{"compound": "orthorhombic CuNiIr", "space_group": "Fmm2, No. 42", "method": "DFT (LDA)", "remark": "doubtful: it includes the strain energy of another functional's geometry", "ΔHf [eV per atom]": 0.29}
{"compound": "hexagonal CrW2N3", "space_group": "P-6m2, No. 187", "method": "SevenNet-l3i5 (machine-learned potential)", "remark": "not the ground state", "ΔHf [eV per atom]": -0.31}